Within SCAN+rVV10, triclinic Be<sub>2</sub>SiGeP<sub>3</sub>Sb (P1) is found to have an electron effective mass of 0.28 m_e. Within HSE06, rhombohedral Re<sub>4</sub>S<sub>4</sub>Te<sub>3</sub>Se (R3m) is found to have a calculated band gap of 0.46 eV. Within PBEsol, trigonal HfTa<sub>3</sub>Nb<sub>2</sub>C<sub>6</sub> (P3m1) is found to have a formation energy from the elements of -0.73 eV/atom. TaRuAs (F-43m) was studied in PET-OMat-S (machine-learned potential), where its lowest Γ-point phonon frequency excluding acoustic modes (imaginary reported as negative) equals 163.4 cm^-1.